Computed values

We ran r2SCAN on a neutral lead-on-mercury antisite defect (Pb_Hg) in PbSn2HgTe4 (No. 10) (periodic cell with 32 atoms) and found that its average outward displacement of the defect's nearest neighbors is 0.061 Å and its maximum host-atom displacement is 0.126 Å.
We ran r2SCAN on Ba6Au3AsP2 (No. 71) and found that its VRH shear modulus G is 23.21 GPa, its VRH Young's modulus is 58.52 GPa, its mixing enthalpy with respect to Fm-3m Ba2AuP and Fm-3m Ba2AuAs is -0.089 meV/atom, its Poisson's ratio (Hill) is 0.261, its polycrystalline longitudinal sound velocity is 3.214 km s⁻¹ and its transverse wave speed c_T in a polycrystalline solid is 1.828 km s⁻¹.
We ran PBEsol on a (10-10) surface slab of MgAl2B6 (film thickness ca. 14 Å, Miller–Bravais indices {11-20} in the hexagonal parent, Ga substitution at the outermost Al positions) and found that its DOS within ~0.2 eV of E_F is 0.176 states/eV per atom.
When a germanium atom occupying a gallium lattice site (Ge_Ga) (12-fold site) in HfIrGa5 (No. 123) (20% Ge doping) is calculated with LDA+SOC, the DOS within ~0.4 eV of E_F is 0.366 states/eV per atom.